compound; symmetry; method; mean atomic volume [Å3/atom]
Nb2MoRu3Si3; Amm2; PET-OMAD-S (machine-learned potential); 14.2